rev-vdW-DF2//r2SCAN+rVV10 run on hydroxylated α-cristobalite SiO₂(101) (single silanols, 4.9 OH/nm²), reaction Zn-O-H* + SiH(NMe2)3 → Zn-O-SiH(NMe2)2* + HNMe2 (next cycle's ligand exchange; following O-H* + ZnMe2 → O-ZnMe* + CH4 and then O-ZnMe* + H2O → O-Zn(OH)* + CH4; the grafted Zn is bonded to one O and one OH of the surface), cell area 1.63 nm² (remark: not checked against measurements; the reference surface relaxed to a lower form) finished: overall reaction energy ΔE (isolated reactants → isolated products) = -0.62 eV, E(separated products) − E(separated reactants) at the best site found = -0.82 eV
HISS run on monoclinic HfO2 (P21/c), Ti on Hf's site next to interstitial H, net spin 1 μB at charge 0 and 0 μB at charge -1, in a metastable form at charge 0 (remark: one charge is never the lowest (negative U)) finished: generalised configuration coordinate offset ΔQ between the 0 and -1 charge states = 4.59 amu^½ Å, largest single-atom relaxation between charge states 0 and -1 = 1.15 Å